| Crystal | Space group | Method | Result |
|---|---|---|---|
| triclinic CuC$_{10}$N$_2$H$_6$I$_4$Cl$_2$ | P$\bar{1}$, #2 | HSE06 | largest absolute integrated magnetization in any Cu atomic sphere 0.65 Bohr magnetons |
| cubic InCr$_4$S$_8$ | F$\bar{4}$3m, #216 | r²SCAN | volumetric mass density 3.77 g/cm³ |
| monoclinic BaMg$_3$Zn$_2$ | C2/m, #12 | r²SCAN | worst-axis resistivity scaling figure of merit ρ$_0$ × λ 36.2 ×10⁻¹⁶ Ω m² |
| RbTaS3 | P21/m | r2SCAN+rVV10 | principal component of the electric field gradient at the rubidium site 3.00 ×10²¹ V/m²; rubidium electric field gradient (EFG) asymmetry parameter 0.11; magnitude of C$_Q$(Rb) 9.68 MHz; highest nuclear quadrupole resonance frequency of rubidium 4.85 MHz; principal component of the electric field gradient at the tantalum site 10.9 ×10²¹ V/m²; tantalum electric field gradient (EFG) asymmetry parameter 0.94 |